Task: estimate the r²SCAN+rVV10 result for a Si atom (in C6H15O3Si; bonded to H and 3 O) of reacted Si(OEt)4 (split into C6H15O3Si (on Si) and C2H5O (on Si)) on bare Si(100), with buckled dimers (p(2×2)) (coverage 0.85 per nm²) (remark: other products may be lower).
Answer: bond length d(Si-H) 1.47 Å, shortest Si–O bond 1.61 Å, max. Si-O bond distance 1.73 Å and vertical position with respect to the top non-H surface atom prior to adsorption 2.5 Å

Task: estimate the r²SCAN+rVV10 result for a Si atom (in ClHSi; bonded to H and Cl, and to O and 2 Ru of the surface) of reacted SiH3Cl (split into ClHSi (on O and Ru) and 2 × H (on Ru)) on (2×2)-O/Ru(0001) (0.25 ML, hcp hollow) (at a coverage of 0.99/nm²) (remark: other products may be lower).
Answer: bond length d(Si-H) 1.48 Å, bond length d(Si-Cl) 2.18 Å, adsorbate–substrate bond distance d(Si–O) 1.62 Å, shortest Si–Ru bond length to the surface 2.38 Å, longest Si–Ru(surf) bond length 2.96 Å and vertical position with respect to the top non-H surface atom prior to adsorption 1.0 Å

Q: What does r²SCAN+rVV10 give for a Si atom (in C4H15HfN2O3Si; bonded to H, O and 2 N) of the adsorbed product of the step Hf-O-H* + SiH(NMe2)3 → Hf-O-SiH(NMe2)2* + HNMe2 (earlier: HfCl4 binds at O-H and loses Cl as HCl, then H2O replaces the grafted group's Cl with OH, releasing HCl (three times)) on α-cristobalite SiO₂(101) slab with single (Q3) silanols at a coverage of 4.9 nm⁻² (at a coverage of 0.61/nm²) (remark: the product may have lower forms)?
A: The bond length d(Si-H) is 1.48 Å, the bond length d(Si-O) is 1.62 Å, the shortest Si–N bond is 1.69 Å, the max. Si-N bond distance is 1.80 Å and the vertical position with respect to the top non-H surface atom prior to adsorption is 2.8 Å.

Task: estimate the r²SCAN+rVV10 result for a surface Si atom (bonded to H, 4 Ni and Si; 0.1 Å above the adsorbate-free surface's top heavy atom) beside reacted HI (split into I (on Si) and H (on Si)) on bare NiSi(010), in the setting Pnma, whose b is the shortest axis (coverage 0.89 per nm²) (remark: the thin slab distorts; the surface is metastable, as it has a lower form; other products may be lower).
Answer: bond length d(Si-H) 1.50 Å, shortest Si–Ni bond 2.27 Å, max. Si-Ni bond distance 2.45 Å and interatomic distance between bonded Si atoms 2.48 Å

Q: What does r²SCAN+rVV10 give for a surface Si atom (bonded to H, Si and 4 Ti; level with the adsorbate-free surface's top heavy atom) beside reacted AsH3 (split into AsH2 (on Si and Ti) and H (on Si and Ti)) on bare C54-TiSi2(001) (coverage 0.64 per nm²) (remark: the thin slab distorts; the surface is metastable, as it has a lower form; other products may be lower)?
A: The bond length d(Si-H) is 1.62 Å, the interatomic distance between bonded Si atoms is 2.53 Å, the shortest Si–Ti bond is 2.58 Å and the max. Si-Ti bond distance is 3.01 Å.

Task: estimate the r²SCAN+rVV10 result for a Si atom (bonded to 2 H and 2 Cl, and to O of the surface) of intact adsorbed SiH2Cl2 on hydroxylated α-Al2O3(0001), with 15.3 bridging OH per nm² (coverage 0.73 per nm²) (remark: a bond of the surface opens).
Answer: bond length d(Si-H) 1.47 Å, shortest Si–Cl bond 2.25 Å, max. Si-Cl bond distance 2.30 Å, adsorbate–substrate bond distance d(Si–O) 1.74 Å and vertical position with respect to the top non-H surface atom prior to adsorption 2.1 Å